Simulation summary

Formula; Symmetry; Theory; Elastic stiffness constant C44 [GPa]
Mg3SbH3; Pm-3m; DFT-PBEsol; 19.80